Simulation summary

## BaTaBiO6 (space group P312, trigonal)
r2SCAN meta-GGA results
electron band mass: 0.51 mₑ